Computed values

compound & symmetry & functional & plasma frequency ω$_{p}$ [eV] & r.m.s. Fermi speed [×10⁵ m/s] & figure of merit ρ$_{0λ}$ [×10⁻¹⁶ Ω m²] & ħω_p,min [eV] & maximum plasma frequency [eV] & ρλ product along the best axis [×10⁻¹⁶ Ω m²] \\
\hline
Ti3VN4 & Cmmm & DFT-r2SCAN & 3.31 & 3.52 & 16.8 & 3.20 & 3.46 & 15.2 \\